r2SCAN+rVV10 run on amorphous Si3N4 with 4.3 NH2 and 4.3 NH per nm², band of the N-H stretch of NH bonded to two Si (2 modes per cell), 1.2 nm² cell (remark: not checked against measurements; one small patch, and a learned potential made the glass) finished: IR band intensity per simulation cell (electric field along the surface normal) = 6.3 km/mol